First-principles data

Within PBEsol on r²SCAN geometries, an interstitial Au atom in hexagonal niobium disilicide (space group P6222) (remark: not checked against measurements) is found to have a heat of solution of Au from bulk gold of 4.07 eV.
Within DD-PBE0 on HSE06 geometries, the Cu–Zn complex (Cu_i–Zn_Al) in alpha-aluminum oxide (space group R-3c) (charge +1, spin 1/2, about C1 symmetry, nucleus: O with 4 Al at 1.93 to 2.08 Å and 1 Cu at 1.96 Å, 1.96 Å from the atom with the most spin) is found to have a ¹⁷O hyperfine coupling (Axx + Ayy + Azz)/3 of -33.9 MHz, an A_dip(¹⁷O) (A∥ = A_iso + 2A_dip) of -13.2 MHz, a CQ(¹⁷O) of 2.30 MHz and a local spin population from Voronoi analysis of 0.067 electrons.
N on O's site near the interface of Al2O3 on Al0.25Ga0.75N(0001) (0.7 Å into the amorphous Al2O3 from interface 1, the Ga face, (0001), of Al0.25Ga0.75N against Al2O3, at a site bonded to 2 Al + 1 Ga) was studied in r2SCAN (remark: one site in one model; the same calculation in HSE06 missed its lab check), where its effective U for charge state +1 equals 0.57 eV and its effective U for charge state 0 equals 1.29 eV.
Within r2SCAN, PtCoO2 (space group R-3m) (delafossite structure, in tension along [10-10], other stresses relaxed) is found to have a true tensile stress at 15% strain of 34.4 GPa, a true tensile stress at 17.5% strain of 36.7 GPa, a true tensile stress at 20% strain of 37.7 GPa, a true tensile stress at 22.5% strain of 37.2 GPa and a true tensile stress at 25% strain of 35.6 GPa.
Within r²SCAN on HSE06 geometries, Ta on Al's site in wurtzite AlN (space group P63mc) (charge -1, spin 3/2, about Cs symmetry, nucleus: Al with 4 N at 1.86 to 1.95 Å, 2.93 Å from the atom with the most spin, mean of 2 alike) (remark: sensitive to the k-mesh; the isotropic part lacks core polarization) is found to have an isotropic hyperfine parameter a for ²⁷Al of 2.85 MHz and an axial part b of the aluminum-27 hyperfine interaction (A∥ = A_iso + 2b) of 2.56 MHz.
A Ta substitutional on C in 4H-silicon carbide (4H polytype, quasi-cubic (k) C site, charge +3, Ta relaxed off the site, like an interstitial beside a vacancy, no free-carrier scattering, 1e20 defects/cm³, averaged over directions) was studied in HSE06 (partly with r²SCAN force constants) + T-matrix and Boltzmann transport (remark: the same calculation in r2SCAN missed its lab check on dopants that give free carriers; the defect's scattering is probably a little low; from a small supercell, whose images affect the defect strongly), where its lattice thermal conductivity at 300 K with defect scattering from force-constant changes only equals 177 W/m·K.
O interstitial near the amorphous HfO2/amorphous InGa3Zn2O8 interface (0.2 Å into the amorphous InGa3Zn2O8 from interface 1, bonded to 1 Hf + 1 O + 1 Zn at charge 0, bonded to 1 Hf + 1 In + 1 Zn at charge -2) was studied in r2SCAN (remark: one site in one model; the glass itself may hold the carrier; includes a wider rearrangement of the stack; the defect moves or rebonds away from this site; not converged with the cell's size; its depth differs with its charge; the same calculation in HSE06 missed its lab check), where its Et − Ev (0/-2), a-InGa3Zn2O8 equals 1.01 eV.
The H–Ga complex (H_i–Ga_Ti) in rutile (titania) (charge 0, atom: Ga with 6 O at 1.94 to 2.03 Å, part of the defect) was studied in r²SCAN ΔSCF (remark: such values missed their lab check, which had only other elements), where its Ga 2p BE shift referenced to the gallium-on-titanium defect with charge -1 equals 0.08 eV, its Ga 2p BE shift due to initial-state effects, relative to the Ga-on-Ti defect at q = -1 equals 0.05 eV and its core-hole screening contribution to the Ga 2p binding-energy shift with respect to substitutional Ga_Ti with charge -1 equals 0.03 eV.
Within HSE06-D3(BJ)//r²SCAN+rVV10 with a CCSD(T) cluster correction, the etch step (*Si)(*SiH)2SiH + NF2(g) → (*Si)(*SiH)2Si• + NHF2(g) (NF2• taking H) on hydrogen-terminated silicon (110) with one Si-H bond per top-layer atom (1.25 nm² cell) (remark: this method missed its lab check on barriers; semilocal DFT tends to lower or remove radicals' barriers) is found to have a reaction barrier measured from the adsorbed initial state of 0.70 eV, a ΔE‡ measured from the separated reactants of 0.60 eV, a reverse barrier from the adsorbed products of 0.65 eV and a maximum energy increase from any state to any later state along the reaction path, counting desorption of 0.70 eV.
Interstitial Si in Al7BN8 (space group Cm) (an ordered alloy) was studied in HSE06 (remark: a lower state may be missing; a charge may not be stable; the host's gap may be too narrow; not converged with the cell's size; this method missed its lab check), where its trap level Et − Ev (+/0) equals 3.61 eV, its trap depth Ec − Et (+/0) equals 1.44 eV, its trap level Et − Ev (0/-) equals 3.70 eV and its trap depth Ec − Et (0/-) equals 1.35 eV.
Within HSE06, oxygen interstitial (O_i) in amorphous In-Ga oxide with In:Ga = 3:1 (at a site where it rests at charge 0 as a peroxide ion, with O bonded to In at 2.09 Å, In at 2.23 Å, and O bonded to In at 2.20 Å, In at 2.22 Å) (remark: a learned potential made the glass; not checked against measurements, and a related check on crystals missed; a single hole may be bound too weakly; one site in one model) is found to have an effective electron–electron correlation energy U of -0.96 eV.
Within RPBE, Sb at the Σ11 (332)[1-10] STGB in bcc Mo (one solute atom per 0.93 nm²) (remark: the same calculation in r2SCAN missed its lab check) is found to have a minimum segregation energy over all sites, relative to a substitutional site in bulk Mo (negative if bound) of -0.83 eV.
HfCp(NMe2)3 adsorbed on fluorinated bixbyite Y2O3(111), with 3.1 bridging F per nm² (coverage 0.52 per nm², intact) was studied in r²SCAN+rVV10, where its deformation energy of the surface equals 0.25 eV, its adsorbate distortion energy equals 1.33 eV, its adsorbate-surface interaction energy relative to the deformed fragments equals -3.48 eV and its ΔEc,nl on adsorption (nonlocal dispersion term) equals -0.98 eV.
Within harmonic transition-state theory on r²SCAN+rVV10//rev-vdW-DF2, the reaction CH3CH2I* → CH3CHI* + H* on Rh(111) precovered with 3.0 PF3 per nm² (1.01 nm² cell) (remark: the same calculation in rev-vdW-DF2 missed its lab check on clean surfaces' barriers; the barrier may be too high, as the path starts above the reactants' lowest state; any barrier to entering the layer is left out; only an estimate, as no saddle converged; the slab's lower magnetic state isn't used; may be too fast, as any rise to the separated fragments isn't counted; a reactant or product has no intact minimum; further bonds break past the saddle) is found to have a log10 of the reactive sticking coefficient at 300 °C, neglecting site blocking by the layer of 0.0.
P in-diffusion at Si-terminated IrSi(011) (axes b < a < c, 1.3 P atoms/nm², from its most stable site on the surface to that up to 2.15 Å deep) was studied in BEEF-vdW + harmonic transition-state theory on rescaled rev-vdW-DF2 geometries and vibrations (remark: not checked against measurements; a lower route may have been missed; the saddle leads to a state with a displaced host atom), where its lg(k/s⁻¹) at 200 °C equals -12.4, its lg(k/s⁻¹) at 300 °C equals -8.1 and its lg(k/s⁻¹) at 400 °C equals -5.1.
aqueous [Bi(C4H5O6)(H2O)7]²⁺ (square antiprismatic, singlet, ligand bound by 1 carboxyl O, protonated at alcohol O ×2 and carboxyl O; ligand, in any protonation state: L-tartrate) was studied in B3LYP-D4/C-PCM with no outer waters, where its oxygen–hydrogen bond length for the most positive hydrogen equals 0.977 Å, its E_ZPE equals 719.2 kJ/mol and its Bi coordination number equals 8.
gas-phase N2H4 activation by Pt(CH3)2(CO)2 through oxidative addition to yield Pt(CH3)2(NH2)2(CO)2 was studied in ωB97X-D3(BJ), where its net atomic charge of Pt in the product from Hirshfeld population analysis equals 0.54 e.
Within r²SCAN+rVV10, single Zr atom on unsupported 1H-phase MoTe2 monolayer with one substitutional O at an upper-face Te site (remark: not checked against measurements; a trap on the path costs more to leave; from below, a trap on the path costs more to leave; assumes that the spin changes freely) is found to have a top-to-bottom penetration barrier (Eb) from the as-landed adsorbed state of 2.25 eV and a ΔE‡ for upward passage through the sheet, relative to the landing site on the lower face of 0.38 eV.
Within RPBE on r²SCAN+rVV10 geometries, a shorted capacitor of polar (Pca21) Hf0.5Zr0.5O2 (001) between O-ended RuO2(100) electrodes (8 cation planes thick, ordered alloy, rutile RuO2 strained to fit the film, abrupt single-domain model, polarization counted from cubic fluorite, with 1/2 O removed and 1/2 N added for each outermost cation at its top interface, polarized away from the top interface) (remark: the same calculation in HSE06 missed its lab check; an electrode reconstructed; sensitive to spin) is found to have an electron Schottky barrier height with polarization pointing away from the interface of 2.61 eV, an EC − EF at the interface that the polarisation points towards of 1.72 eV, a hole SBH at the interface on the tail side of the polarization vector of 1.52 eV and a p-type SBH (polarization into the interface) of 2.41 eV.
The vacancy–Be complex (V_Sb–Be_Ga) in gallium antimonide (charge +2, C3v symmetry, local vibrational mode: the highest of 2, 2-fold degenerate) was studied in RPBE at r²SCAN's lattice, where its vibrational wavenumber in the harmonic approximation using a cell with 64 sites and a single k point equals 538 cm⁻¹.
The H–W complex (H_i–W_Hf) in ordered Hf0.5Zr0.5O2 (space group Pc) (polar orthorhombic phase, Hf and Zr in alternate (001) planes, charge -1, spin 1, about C1 symmetry, nucleus: Zr with 7 O at 2.04 to 2.26 Å, 3.41 Å from the atom with the most spin) was studied in HSE06 (remark: hardly checked against measurements for such a metal; the isotropic part is numerically unsure by about 3 MHz; the isotropic part lacks core polarization), where its ⁹¹Zr principal hyperfine coupling constant of smallest magnitude equals -6.06 MHz, its ⁹¹Zr hyperfine interaction tensor eigenvalue of second-largest magnitude equals -6.82 MHz and its ⁹¹Zr principal hyperfine coupling constant of largest magnitude equals -7.75 MHz.
a shorted thin-film capacitor of wurtzite-structured Al0.67Sc0.33N(0001) with Ti-terminated TiN(111) as top and bottom electrodes (8 cation planes thick, ordered alloy with zigzag chains of the rarer cation, rock-salt TiN strained to fit the film, abrupt single-domain model, polarized from bottom to top, with one added H atom in the layer of cation plane 6 from the bottom, one per 55 Å², neutral cell) was studied in r²SCAN+rVV10 (remark: not checked against measurements; the electrode is strained by up to 5.6%), where its nearest-neighbour Sc distance of the extra H after relaxation equals 2.20 Å, its nearest-neighbour N distance of the extra H after relaxation equals 1.03 Å and its nearest-neighbour Al distance of the extra H after relaxation equals 2.09 Å.
Zn on Ga's site next to interstitial F in wurtzite GaN (space group P63mc) (charge -1, spin 1/2, about Cs symmetry, nucleus: Ga with 4 N at 1.94 to 1.95 Å, 4.14 Å from the atom with the most spin, mean of 2 alike) was studied in PBEsol on HSE06 geometries (remark: the isotropic part lacks core polarization), where its gallium-69 contact hyperfine constant equals -2.43 MHz and its Ga-69 dipolar hyperfine constant A_dip (A∥ = A_iso + 2A_dip) equals 2.17 MHz.
Within r2SCAN, a Zn atom (bonded to 4 O; 2.68 Å from the defect) at interstitial H (charge +1; as a hydroxyl; nearest metals Ga at 2.4 Å, Zn at 2.4 Å, Zn at 2.7 Å, In at 3.0 Å and In at 3.2 Å) in amorphous InGaZnO_x (In/Ga/Zn molar ratio 3/1/1) (remark: such values missed their lab check; a learned potential made the glass; the sign means little, as η is near 1) is found to have a ⁶⁷Zn quadrupole coupling constant (C_Q) of -27.6 MHz and an electric-field-gradient (EFG) asymmetry η of 0.91.
An O atom (bonded to 1 In and 2 Ga; 2.83 Å from the defect) at an O vacancy holding one H (charge -1; as H on metal; the missing O was bonded to 2 In and 2 Ga; nearest metals In at 1.8 Å, Ga at 2.0 Å, In at 2.1 Å, Ga at 2.5 Å and Ga at 3.7 Å) in amorphous ternary oxide containing indium and gallium in a mole ratio of 1 to 2 was studied in HSE06 on r²SCAN geometries (remark: such values missed their lab check; a learned potential made the glass; metals trap two of the electrons, and in HSE06 such forms are almost never as stable as charge +1), where its ¹⁷O quadrupole coupling C_Q (eQV_zz/h) equals 5.07 MHz.
Within DD-PBE0 on HSE06 geometries, the C–C complex (C_N–C_B) in h-boron nitride (space group P63/mmc) (at the measured lattice, charge +1, spin 1/2, about C2v symmetry, nucleus: N with 3 B at 1.43 to 1.46 Å, 4.28 Å from the atom with the most spin) is found to have an isotropic hyperfine parameter A_iso of ¹⁴N of 1.17 MHz, an axial part b of the ¹⁴N hyperfine interaction (A∥ = a_iso + 2b) of 1.35 MHz, a ¹⁴N nuclear quadrupole coupling constant of 0.19 MHz and a local spin population from Voronoi analysis of 0.025 electrons.
Within DD-PBE0 on HSE06 geometries, the N–N complex (N_O–N_O) in monoclinic zirconium dioxide (charge +1, spin 1/2, on the O site with 3 Zr at a mean 2.09 Å and the O site with 3 Zr at a mean 2.09 Å, about C1 symmetry, nucleus: Zr with 6 O at 2.04 to 2.30 Å and 1 N at 2.22 Å, 3.07 Å from the atom with the most spin) (remark: the isotropic part lacks core polarization) is found to have a Zr-91 spin-dipolar hyperfine constant A_dip (A∥ = A_iso + 2A_dip) of -7.37 MHz.
Within r²SCAN on HSE06 geometries, the Si–C complex (Si_Ga–C_O) in beta-gallium(III) oxide (space group C2/m) (charge 0, spin 1/2, on the Ga site with 4 O at a mean 1.84 Å and the O site with 3 Ga at a mean 1.87 Å, about C1 symmetry, nucleus: O with 1 Si at 1.67 Å and 2 Ga at 2.01 to 2.06 Å, 2.8 Å from the atom with the most spin) is found to have a CQ(¹⁷O) of 4.48 MHz and a local spin population from Voronoi analysis of 0.024 electrons.
Within HSE06, nitrogen on the oxygen site near the interface of a-Al2O3 on a-InGaZn4O7 (2.3 Å into the amorphous Al2O3 from interface 1, at a site bonded to 4 Al) (remark: one site in one model) is found to have a total spin magnetisation in charge state 0 of 1 Bohr magnetons, a shortest bond distance from the N atom, to a neighbouring Al, charge state 0 of 1.863 Å, an intrinsic atomic orbital charge, N atom, q = 0 of -0.78 e and a largest atomic Hirshfeld spin population, on N, charge state 0 of 0.72 Bohr magnetons.
A loss peak (mostly the O-H stretch of OH bonded to two Hf) in the infrared difference spectrum (after less before, reacting groups only, field normal to the surface, 20 cm-1 line width) of the step O-H* + MoO2Cl2 → O-MoO2Cl* + HCl on amorphous HfO2 with 6.7 OH/nm² (1.2 nm² cell) was studied in r²SCAN+rVV10 (remark: such values missed their lab check in r2SCAN+rVV10; one small patch, and a learned potential made the glass; the product may have lower forms), where its vibrational frequency in the harmonic approximation equals 3817 cm⁻¹.
Within harmonic transition-state theory on optB88-vdW//rev-vdW-DF2, the dissociation of adsorbed Si2H6 to adsorbed SiH3SiH2 and H on Ru(0001) with 2.5 preadsorbed acetylacetonate ligands per nm² (1.59 nm² cell, acac: acetylacetonate) (remark: the same calculation in rev-vdW-DF2 missed its lab check on clean surfaces' barriers; an adsorbate has partly split) is found to have a common logarithm of the rate constant of the back reaction in s⁻¹ per site, at 300 °C and unit coverages of 12.0.
Within r2SCAN, the bound Br–vacancy pair, with the vacancy on the Ru site, in tetragonal Ru2Al3 intermetallic (space group I4/mmm) (remark: not checked against measurements; the small cell strains the interstitial, raising its energy) is found to have a log10 of the vacancy concentration per host atom required to trap 50% of the Br at 100 °C of -61.3, a log10 of the vacancy concentration per host atom required to trap 50% of the Br at 400 °C of -34.3 and a log10 of the vacancy concentration per host atom required to trap 50% of the Br at 800 °C of -21.7.